{"compound": "LiScN₂F₂", "space_group": "P2₁/c", "method": "PBEsol", "cell volume per atom [Å³/atom]": 11.5}
{"compound": "Sr₂RuNbO₆", "space_group": "I4/m", "system": "+1.5% biaxial strain in the (001) plane", "method": "PBE", "cell volume per atom [Å³/atom]": 13.1}
{"compound": "Ta₃TiSi₈", "space_group": "C222", "system": "+2.4% uniaxial strain along [010]", "method": "LAK", "DOS within ~0.4 eV of EF [states/eV per atom]": 0.278, "strain energy per atom [meV per atom]": 7.228, "uniaxial stress σ (positive in tension) [GPa]": 6.574}
{"compound": "matlockite (PbFCl)", "space_group": "P4/nmm", "method": "GLLB-SC", "mh* (harmonic average over directions) [m₀]": 1.058}
{"compound": "In₃Se₂S", "space_group": "Cm", "system": "+2% biaxial strain in the (100) plane, other dimensions held", "method": "PBE+D3(BJ)", "calculated Eg^dir [eV]": 0.341}
{"compound": "SrSnSe₂", "space_group": "Fd3̄m", "method": "PET-MAD-S 1.6 (machine-learned potential)", "polycrystalline transverse sound velocity [km s⁻¹]": 2.376, "θD from elastic constants [K]": 254.4}
{"compound": "WReS₃Te", "space_group": "P3m1", "method": "PBE", "DOS within ~0.2 eV of EF [states/eV per atom]": 0.475, "maximum local spin moment [μB]": 0.000, "spin polarization near EF [%]": 6.75}
{"compound": "FeIrPt₂", "space_group": "Fm3̄m", "method": "PBE", "cell volume per atom [Å³/atom]": 14.9}
{"compound": "Mn₂Ir₅CuSi₂", "space_group": "Pbam", "method": "PBE", "ΔEf [eV atom⁻¹]": -0.22}
{"compound": "Fe₉PtPd₂", "space_group": "P4/mmm", "method": "MACE-MPA-0 (machine-learned potential)", "compression modulus [GPa]": 148}
{"compound": "HfTa2C3", "space_group": "P21/m", "method": "optB88-vdW", "DOS within ~0.4 eV of EF [states/eV per atom]": 0.276}
{"compound": "W₃MoS₂Se₆", "space_group": "P3m1", "method": "rev-vdW-DF2", "cell volume per atom [Å³/atom]": 19.9}